Simulation summary

Cu4Zn4AsP3 in P-43m, -3% biaxial strain in the (001) plane
functional: DFT-LDA
calculated band gap: 0.00 eV

Cr2O6SbTl3 in C2/m, No. 12
functional: PBE+U
magnetic moment: 0.00 μB/atom

Cd3Te4Zn in P-43m, No. 215
functional: DFT (PBEsol)
calculated band gap: 0.75 eV

MoTa in Pm-3m, No. 221
functional: SevenNet-l3i5 (machine-learned potential)
formation energy: -0.24 eV/atom